First-principles data

Compound & Symmetry & Method & Result \\
\hline
La$_{5}$ScZn$_{6}$ & #71 & r2SCAN & states at the Fermi level 1.08 per eV per atom \\
Cs2TaNiS4 & Fddd & r2SCAN+rVV10 shifted to the HSE06 gap & calculated onset above band gap 0.00 eV; onset of direct absorption at 10 per μm 4.25 eV; direct absorption at 589 nm 0.00 per μm; efficiency of an ideal solar cell 0.5 μm thick by direct absorption 9.2 % \\
La$_{3}$NiAl$_{3}$Sn$_{2}$ & #189 & r2SCAN & permittivity at 633 nm (ε1) 4.0; permittivity at 633 nm (ε2) 24 \\
Ba2ZrVO6 & I4/mmm & r2SCAN+U & nearest neighbours (V–O) 1.88 Å; nearest neighbours (Zr–O) 2.09 Å; nearest neighbours (Ba–O) 2.87 Å \\
AgIn$_{2}$Se$_{4}$ & #111 & r2SCAN+rVV10 & nearest neighbours (In–Se) 2.59 Å; nearest neighbours (Ag–Se) 2.61 Å \\
C16H10Br2F4N6O2 & P-1 & r2SCAN+rVV10 & elastic constant (C44) 4.2 GPa; elastic constant (C55) 14.2 GPa; elastic constant (C66) 5.3 GPa; elastic constant (C14) 2.7 GPa; elastic constant (C15) -9.3 GPa; elastic constant (C16) -0.8 GPa \\
Ba2Pd4In5 & Fmmm & r2SCAN & electrons per atom (filled shells, Ba 5p) 6.0; band centre from the Fermi level (filled shells, Ba 5p) -13.85 eV; electrons per atom (filled shells, Pd 4d) 9.4; band centre from the Fermi level (filled shells, Pd 4d) -2.96 eV; electrons per atom (filled shells, In 5s) 1.2; band centre from the Fermi level (filled shells, In 5s) -5.70 eV \\
CaAg$_{9}$Bi$_{2}$ & #166 & r2SCAN & electrons per atom (filled shells, Ag 4d) 9.9; band centre from the Fermi level (filled shells, Ag 4d) -4.80 eV; electrons per atom (filled shells, Bi 6s) 2.0; band centre from the Fermi level (filled shells, Bi 6s) -10.85 eV; electrons per atom (filled shells, Bi 6p) 3.6; band centre from the Fermi level (filled shells, Bi 6p) -2.72 eV \\
Y$_{2}$Ni$_{3}$PdP$_{4}$ & #115 & r2SCAN & mean Bader charge (Y) 1.79 e; mean Bader charge (Ni) -0.10 e; mean Bader charge (Pd) -0.41 e; mean Bader charge (P) -0.72 e \\
BaCrF$_{4}$ & #140 & r2SCAN+U & elastic constant (C11) 73.0 GPa; elastic constant (C12) 48.3 GPa; elastic constant (C13) 52.3 GPa; elastic constant (C33) 104 GPa; elastic constant (C44) 20.9 GPa; elastic constant (C66) 24.2 GPa \\
SrYB12 & Fm-3m & r2SCAN & formation energy -0.50 eV per atom \\
Sr$_{4}$GaAl$_{3}$ & #25 & r2SCAN & permittivity at 633 nm (ε1) -1.2; permittivity at 633 nm (ε2) 11 \\
Rb3Ac2PuTe6 & C2/m & r2SCAN+rVV10 & magnetisation 0.12 T \\
EuRuGa & #129 & r2SCAN & unscreened plasma energy of free electrons 3.02 eV; least unscreened plasma energy over polarisations 2.56 eV; lowest plasmon 12.55 eV; sunlight absorbed by an opaque piece 52 %; daylight through a 10 nm film 28 %; width of hyperbolic range 0.00 eV \\
Sr2LaPaN4 & P2/m & r2SCAN & electron effective mass 0.54 electron masses \\
Pd$_{2}$RhSn & #123 & r2SCAN & unscreened plasma energy of free electrons 4.44 eV; least unscreened plasma energy over polarisations 3.84 eV; lowest plasmon 18.56 eV; plasmonic quality −ε1/ε2 at 633 nm 0.12; sunlight absorbed by an opaque piece 38 %; daylight through a 10 nm film 18 % \\